First-principles data

Calculations on a substitutional Pb impurity at the In site (Pb_{In}) in rhombohedral InScO₃ in R3c, rhombohedral (1 out of 8) with AM05 yield a total magnetization of the cell of 1 μB and a highest spin moment of any atom of 0.200 μB.

Calculations on a tetragonal LuNi₂B₂C(100) slab in I4/mmm, tetragonal (film 6.9 angstroms in thickness) with DFT-PBE yield a density of states within about 0.2 eV of the Fermi energy of 0.509 states/eV per atom.

With PBE+D3(BJ), we obtain for monoclinic Au₄N₃BrCl₂ in C2, monoclinic (remark: doubtful: it includes the strain energy of another functional's geometry) a ΔE_f of 0.8 eV per atom.

With DFT-HSE06, we obtain for a free-standing 2D crystal of monoclinic CrPt₃Se₈ in P2/m, monoclinic (1L) a highest spin moment of any atom of 3.120 μB.